DFT results

With scalar-relativistic ωB97M-V, we obtain for an isolated Cd⁰–Tl⁰ atom pair (lowest electronic state found, head-on collision, vs. center-of-mass energy) (remark: not checked against measurements; lacks spin-orbit coupling, which matters here) a distance of closest approach at 1 eV of 2.349 angstrom, a distance of closest approach at 3 eV of 2.124 angstrom, a distance of closest approach at 10 eV of 1.842 angstrom, a distance of closest approach at 30 eV of 1.577 angstrom and a distance of closest approach at 100 eV of 1.286 angstrom.

With scalar-relativistic MP2, we obtain for an isolated pair of neutral Tc and Cd atoms (lowest electronic state found, head-on collision, by centre-of-mass energy) (remark: not checked against measurements) a distance of closest approach at 1 eV of 2.254 angstrom, a distance of closest approach at 3 eV of 2.049 angstrom, a distance of closest approach at 10 eV of 1.775 angstrom, a distance of closest approach at 30 eV of 1.494 angstrom, a distance of closest approach at 100 eV of 1.184 angstrom and a distance of closest approach at 300 eV of 0.931 angstrom.

Calculations on an isolated H⁰–Te⁰ atom pair (lowest electronic state found, head-on collision, vs. center-of-mass energy) with scalar-relativistic MP2 (remark: not checked against measurements) yield a distance of closest approach at 1 eV of 1.191 angstrom, a distance of closest approach at 3 eV of 1.122 angstrom, a distance of closest approach at 10 eV of 0.975 angstrom, a distance of closest approach at 30 eV of 0.780 angstrom, a distance of closest approach at 100 eV of 0.539 angstrom and a distance of closest approach at 300 eV of 0.3593 angstrom.

Calculations on an isolated Ne⁰–Sr⁰ atom pair (lowest electronic state found, head-on collision, vs. center-of-mass energy) with scalar-relativistic CCSD(T) (remark: not checked against measurements) yield a distance of closest approach at 1 eV of 2.133 angstrom, a distance of closest approach at 3 eV of 1.826 angstrom, a distance of closest approach at 10 eV of 1.517 angstrom, a distance of closest approach at 30 eV of 1.225 angstrom, a distance of closest approach at 100 eV of 0.911 angstrom and a distance of closest approach at 300 eV of 0.684 angstrom.

Calculations on an isolated Sc⁰–I⁰ atom pair (lowest electronic state found, head-on collision, vs. center-of-mass energy) with scalar-relativistic LDA (remark: not checked against measurements) yield a distance of closest approach at 1 eV of 1.917 angstrom, a distance of closest approach at 3 eV of 1.847 angstrom, a distance of closest approach at 10 eV of 1.685 angstrom, a distance of closest approach at 30 eV of 1.457 angstrom, a distance of closest approach at 100 eV of 1.149 angstrom and a distance of closest approach at 300 eV of 0.866 angstrom.

With scalar-relativistic LDA, we obtain for an isolated pair of neutral Cl and Os atoms (lowest electronic state found, head-on collision, by centre-of-mass energy) (remark: not checked against measurements) a distance of closest approach at 300 eV of 0.826 angstrom, a distance of closest approach at 1000 eV of 0.594 angstrom and a distance of closest approach at 3000 eV of 0.4204 angstrom.

With scalar-relativistic Hartree-Fock, we obtain for an isolated Ni⁰–Pd⁰ atom pair (lowest electronic state found, head-on collision, vs. center-of-mass energy) (remark: not checked against measurements) a distance of closest approach at 1000 eV of 0.607 angstrom and a distance of closest approach at 3000 eV of 0.4356 angstrom.

With scalar-relativistic Hartree-Fock, we obtain for an isolated Se⁰–In⁰ atom pair (lowest electronic state found, head-on collision, vs. center-of-mass energy) (remark: not checked against measurements) a distance of closest approach at 1 eV of 1.958 angstrom, a distance of closest approach at 3 eV of 1.854 angstrom, a distance of closest approach at 10 eV of 1.661 angstrom, a distance of closest approach at 30 eV of 1.423 angstrom, a distance of closest approach at 100 eV of 1.141 angstrom and a distance of closest approach at 300 eV of 0.906 angstrom.

Calculations on an isolated pair of neutral Al and Kr atoms (lowest electronic state found, head-on collision, by centre-of-mass energy) with scalar-relativistic Hartree-Fock (remark: not checked against measurements) yield a distance of closest approach at 1 eV of 2.496 angstrom, a distance of closest approach at 3 eV of 2.061 angstrom, a distance of closest approach at 10 eV of 1.664 angstrom, a distance of closest approach at 30 eV of 1.347 angstrom, a distance of closest approach at 100 eV of 1.000 angstrom and a distance of closest approach at 300 eV of 0.724 angstrom.

Calculations on an isolated H⁰–Zn⁰ atom pair (lowest electronic state found, head-on collision, vs. center-of-mass energy) with scalar-relativistic MP2 (remark: not checked against measurements) yield a distance of closest approach at 1000 eV of 0.1608 angstrom and a distance of closest approach at 3000 eV of 0.0813 angstrom.

Calculations on an isolated N⁰–Si⁰ atom pair (lowest electronic state found, head-on collision, vs. center-of-mass energy) with scalar-relativistic Hartree-Fock (remark: not checked against measurements) yield a distance of closest approach at 1 eV of 1.312 angstrom, a distance of closest approach at 3 eV of 1.247 angstrom, a distance of closest approach at 10 eV of 1.121 angstrom, a distance of closest approach at 30 eV of 0.955 angstrom, a distance of closest approach at 100 eV of 0.706 angstrom and a distance of closest approach at 300 eV of 0.4844 angstrom.

With scalar-relativistic LDA, we obtain for an isolated He⁰–V⁰ atom pair (lowest electronic state found, head-on collision, vs. center-of-mass energy) (remark: not checked against measurements) a distance of closest approach at 1000 eV of 0.2128 angstrom and a distance of closest approach at 3000 eV of 0.1107 angstrom.

With scalar-relativistic Hartree-Fock, we obtain for an isolated Sc⁰–Rb⁰ atom pair (lowest electronic state found, head-on collision, vs. center-of-mass energy) (remark: not checked against measurements) a distance of closest approach at 1000 eV of 0.556 angstrom and a distance of closest approach at 3000 eV of 0.3835 angstrom.

With scalar-relativistic CCSD(T), we obtain for an isolated Ti⁰–As⁰ atom pair (lowest electronic state found, head-on collision, vs. center-of-mass energy) (remark: not checked against measurements) a distance of closest approach at 100 eV of 1.020 angstrom, a distance of closest approach at 300 eV of 0.772 angstrom, a distance of closest approach at 1000 eV of 0.535 angstrom and a distance of closest approach at 3000 eV of 0.3736 angstrom.

With scalar-relativistic MP2, we obtain for an isolated pair of neutral O and K atoms (lowest electronic state found, head-on collision, by centre-of-mass energy) (remark: not checked against measurements) a distance of closest approach at 1000 eV of 0.3497 angstrom and a distance of closest approach at 3000 eV of 0.2139 angstrom.

With scalar-relativistic CCSD(T), we obtain for an isolated Ti⁰–Pb⁰ atom pair (lowest electronic state found, head-on collision, vs. center-of-mass energy) (remark: not checked against measurements) a distance of closest approach at 300 eV of 0.895 angstrom, a distance of closest approach at 1000 eV of 0.652 angstrom and a distance of closest approach at 3000 eV of 0.464 angstrom.

Calculations on an isolated pair of neutral Co and Cd atoms (lowest electronic state found, head-on collision, by centre-of-mass energy) with scalar-relativistic Hartree-Fock (remark: not checked against measurements) yield a distance of closest approach at 3000 eV of 0.438 angstrom.

Calculations on an isolated pair of neutral Cl and Ar atoms (lowest electronic state found, head-on collision, by centre-of-mass energy) with scalar-relativistic CCSD(T) (remark: not checked against measurements) yield a distance of closest approach at 1000 eV of 0.4474 angstrom.

With scalar-relativistic PBE0, we obtain for an isolated Na⁰–Al⁰ atom pair (lowest electronic state found, head-on collision, vs. center-of-mass energy) (remark: not checked against measurements) a distance of closest approach at 1 eV of 2.086 angstrom, a distance of closest approach at 3 eV of 1.790 angstrom, a distance of closest approach at 10 eV of 1.366 angstrom, a distance of closest approach at 30 eV of 1.048 angstrom, a distance of closest approach at 100 eV of 0.787 angstrom and a distance of closest approach at 300 eV of 0.567 angstrom.

Calculations on an isolated Na⁰–Tc⁰ atom pair (lowest electronic state found, head-on collision, vs. center-of-mass energy) with scalar-relativistic MP2 (remark: not checked against measurements) yield a distance of closest approach at 10 eV of 1.534 angstrom, a distance of closest approach at 30 eV of 1.253 angstrom, a distance of closest approach at 100 eV of 0.956 angstrom, a distance of closest approach at 1000 eV of 0.4907 angstrom and a distance of closest approach at 3000 eV of 0.322 angstrom.

Calculations on an isolated pair of neutral Sn and Lu atoms (lowest electronic state found, head-on collision, by centre-of-mass energy) with scalar-relativistic PBE0 (remark: not checked against measurements) yield a distance of closest approach at 1 eV of 2.152 angstrom, a distance of closest approach at 3 eV of 2.031 angstrom, a distance of closest approach at 10 eV of 1.793 angstrom, a distance of closest approach at 30 eV of 1.531 angstrom, a distance of closest approach at 100 eV of 1.235 angstrom and a distance of closest approach at 300 eV of 0.973 angstrom.

Calculations on an isolated I⁰–Ir⁰ atom pair (lowest electronic state found, head-on collision, vs. center-of-mass energy) with scalar-relativistic ωB97M-V (remark: not checked against measurements; lacks spin-orbit coupling, which matters here) yield a distance of closest approach at 1 eV of 1.967 angstrom, a distance of closest approach at 3 eV of 1.889 angstrom, a distance of closest approach at 10 eV of 1.731 angstrom, a distance of closest approach at 30 eV of 1.528 angstrom and a distance of closest approach at 100 eV of 1.270 angstrom.

With scalar-relativistic MP2, we obtain for an isolated Ne⁰–Nb⁰ atom pair (lowest electronic state found, head-on collision, vs. center-of-mass energy) (remark: not checked against measurements) a distance of closest approach at 1 eV of 1.960 angstrom, a distance of closest approach at 3 eV of 1.727 angstrom, a distance of closest approach at 10 eV of 1.463 angstrom, a distance of closest approach at 30 eV of 1.199 angstrom, a distance of closest approach at 100 eV of 0.903 angstrom and a distance of closest approach at 300 eV of 0.679 angstrom.

Calculations on an isolated N⁰–I⁰ atom pair (lowest electronic state found, head-on collision, vs. center-of-mass energy) with scalar-relativistic PBE0 (remark: not checked against measurements) yield a distance of closest approach at 1000 eV of 0.458 angstrom and a distance of closest approach at 3000 eV of 0.2922 angstrom.

With scalar-relativistic Hartree-Fock, we obtain for an isolated Ti⁰–Br⁰ atom pair (lowest electronic state found, head-on collision, vs. center-of-mass energy) (remark: not checked against measurements) a distance of closest approach at 1 eV of 1.891 angstrom, a distance of closest approach at 3 eV of 1.802 angstrom, a distance of closest approach at 10 eV of 1.611 angstrom, a distance of closest approach at 30 eV of 1.362 angstrom, a distance of closest approach at 100 eV of 1.054 angstrom and a distance of closest approach at 300 eV of 0.800 angstrom.

Calculations on an isolated As⁰–Ba⁰ atom pair (lowest electronic state found, head-on collision, vs. center-of-mass energy) with scalar-relativistic PBE0 (remark: not checked against measurements) yield a distance of closest approach at 1000 eV of 0.676 angstrom and a distance of closest approach at 3000 eV of 0.4758 angstrom.

With scalar-relativistic LDA, we obtain for an isolated As⁰–Se⁰ atom pair (lowest electronic state found, head-on collision, vs. center-of-mass energy) (remark: not checked against measurements) a distance of closest approach at 1 eV of 1.658 angstrom, a distance of closest approach at 3 eV of 1.607 angstrom, a distance of closest approach at 10 eV of 1.484 angstrom, a distance of closest approach at 30 eV of 1.300 angstrom, a distance of closest approach at 100 eV of 1.043 angstrom and a distance of closest approach at 300 eV of 0.813 angstrom.

With scalar-relativistic PBE0, we obtain for an isolated pair of neutral Si and Hf atoms (lowest electronic state found, head-on collision, by centre-of-mass energy) (remark: not checked against measurements; lacks spin-orbit coupling, which matters here) a distance of closest approach at 1 eV of 1.808 angstrom, a distance of closest approach at 3 eV of 1.721 angstrom, a distance of closest approach at 10 eV of 1.538 angstrom, a distance of closest approach at 30 eV of 1.305 angstrom and a distance of closest approach at 100 eV of 1.036 angstrom.

With scalar-relativistic CCSD(T), we obtain for an isolated He⁰–Ni⁰ atom pair (lowest electronic state found, head-on collision, vs. center-of-mass energy) (remark: not checked against measurements) a distance of closest approach at 1 eV of 1.499 angstrom, a distance of closest approach at 10 eV of 0.946 angstrom, a distance of closest approach at 30 eV of 0.746 angstrom, a distance of closest approach at 100 eV of 0.527 angstrom, a distance of closest approach at 300 eV of 0.3612 angstrom and a distance of closest approach at 1000 eV of 0.2213 angstrom.

Calculations on an isolated B⁰–Zn⁰ atom pair (lowest electronic state found, head-on collision, vs. center-of-mass energy) with scalar-relativistic Hartree-Fock (remark: not checked against measurements) yield a distance of closest approach at 1 eV of 1.767 angstrom, a distance of closest approach at 3 eV of 1.542 angstrom, a distance of closest approach at 10 eV of 1.250 angstrom, a distance of closest approach at 30 eV of 0.970 angstrom, a distance of closest approach at 100 eV of 0.705 angstrom and a distance of closest approach at 300 eV of 0.517 angstrom.

With scalar-relativistic MP2, we obtain for an isolated Fe⁰–Se⁰ atom pair (lowest electronic state found, head-on collision, vs. center-of-mass energy) (remark: not checked against measurements; less sure, as one determinant describes the pair poorly) a distance of closest approach at 100 eV of 0.998 angstrom.

With scalar-relativistic LDA, we obtain for an isolated P⁰–Ge⁰ atom pair (lowest electronic state found, head-on collision, vs. center-of-mass energy) (remark: not checked against measurements) a distance of closest approach at 1 eV of 1.565 angstrom, a distance of closest approach at 3 eV of 1.511 angstrom, a distance of closest approach at 10 eV of 1.383 angstrom, a distance of closest approach at 30 eV of 1.190 angstrom, a distance of closest approach at 100 eV of 0.922 angstrom and a distance of closest approach at 300 eV of 0.700 angstrom.